DFT results

[LAK on r2SCAN geometries] amorphous InGaZnO4 (cooled at 3 K/ps), O atom (bonded to 2 In and 2 Zn; 2.46 Å from the defect) at an O vacancy holding two H (charge 0; as two H on metals; the missing O was bonded to 2 In and 1 Zn; nearest metals In at 2.0 Å, In at 2.1 Å, Zn at 2.2 Å, Ga at 2.9 Å and Zn at 3.3 Å) (remark: such values missed their lab check; a learned potential made the glass): ¹⁷O quadrupolar coupling constant C_Q = -3.89 MHz